1. CaPdCoP2 in I-4m2: DFT (PBE) DOS near E_F (about ±0.4 eV) 0.533 states/eV per atom, largest atomic spin magnetic moment 1.155 μ_B
2. cubic cesium trichlorostannate: DFT-LDA Hill-averaged shear modulus G_H 12.03 GPa, Hill Young's modulus E_H 32.51 GPa, elastic modulus C11 84.81 GPa, elastic modulus C12 12.12 GPa, elastic modulus C44 4.45 GPa
3. tetragonal In4Te2SeS in I-4m2, No. 119, +1.5% biaxial strain in the (001) plane: DFT (PBEsol) DOS near E_F (about ±0.2 eV) 0.414 states/eV per atom, half-trace of the in-plane stress tensor (compression negative) 1.371 GPa
4. RuCoNi3Al5 in Amm2, +3% uniaxial strain along [010]: DFT (PBE) maximum first-shell bond length around nickel 2.969 Å, ⟨ε_⊥⟩ -0.703 %